DFT results

formula; space group; case; theory; formation energy of the defect with the Fermi level at mid-gap, under growth conditions that favour it [eV]
lutetium oxyselenide (Lu2O2Se); P-3m1, #164; N(O); the study of a defect (r²SCAN+rVV10, against HSE06's band edges, with one trapped carrier's self-interaction removed); 0.26